- a single Co adatom on monolayer MoTe2: rev-vdW-DF2 (remark: the same calculation in r2SCAN+rVV10 missed its lab check on barriers; the adatom is metastable, as it's lower once it enters or rearranges the surface; assumes that the spin changes freely along the path) hopping barrier along the easiest diffusion direction 1.103 eV
- a single Ru adatom on bare GaN(10-10): HSE06//r2SCAN+rVV10 (remark: the same calculation in r2SCAN+rVV10 missed its lab check on barriers) hopping barrier along the easiest diffusion direction 0.087 eV, adatom migration barrier for hopping in the second most favourable direction 1.033 eV
- a single Mo adatom on Cu(100) under 3% of biaxial tension: RPBE (remark: not checked against measurements) hopping barrier along the easiest diffusion direction 0.496 eV, activation energy for adatom exchange with a surface atom 0.417 eV
- a single Zn adatom on graphene: GGA-PBEsol (remark: the same calculation in r2SCAN+rVV10 missed its lab check on barriers) hopping barrier along the easiest diffusion direction 0.007 eV
- isolated Zr adatom on single-layer MoS<sub>2</sub>: GGA-PBEsol (remark: the same calculation in r2SCAN+rVV10 missed its lab check on barriers; the adatom is metastable, as it's lower once it enters or rearranges the surface; it may sink or react before it hops; assumes that the spin changes freely along the path) hopping barrier along the easiest diffusion direction 0.667 eV
- single Mo adatom on the Mo_0.75Pt_0.25 surface alloy on Mo(110) (alloyed in the top layer only): GGA-PBEsol (remark: not checked against measurements; the added element's arrangement is assumed) hopping barrier along the easiest diffusion direction 1.045 eV, activation energy for adatom exchange with a surface atom 1.109 eV
- Ni/Ru(0001) (single adatom, 1 ML H in fcc hollows): RPBE (remark: the same calculation in r2SCAN+rVV10 missed its lab check on barriers) hopping barrier along the easiest diffusion direction 0.362 eV
- a single Sn adatom on bare TiN(100): rev-vdW-DF2 (remark: the same calculation in r2SCAN+rVV10 missed its lab check on barriers; the program warned about an electronic state) hopping barrier along the easiest diffusion direction 0.658 eV
- single Ir adatom on the Ir_0.75Ge_0.25 surface alloy on Ir(111) (alloyed in the top layer only): r2SCAN+rVV10 (remark: not checked against measurements; the adatom is metastable, as it's lower once it enters or rearranges the surface; the adatom is partly embedded, or the surface buckles under it; the added element's arrangement is assumed) hopping barrier along the easiest diffusion direction 0.577 eV, activation energy for adatom exchange with a surface atom 0.129 eV
- single Ru adatom on the W(110) surface whose outermost layer is one-quarter Ti: GGA-PBEsol (remark: not checked against measurements; the added element's arrangement is assumed) hopping barrier along the easiest diffusion direction 1.118 eV
- single Ru adatom on the Co(0001) surface whose outermost layer is one-quarter Sb: r2SCAN+rVV10 (remark: not checked against measurements; the adatom is metastable, as it's lower once it enters or rearranges the surface; the added element's arrangement is assumed) hopping barrier along the easiest diffusion direction 0.565 eV, activation energy for adatom exchange with a surface atom 0.902 eV
- isolated Mo adatom on single-layer WS<sub>2</sub>: HSE06//r2SCAN+rVV10 (remark: the same calculation in r2SCAN+rVV10 missed its lab check on barriers; functionals disagree on its spin) hopping barrier along the easiest diffusion direction 0.024 eV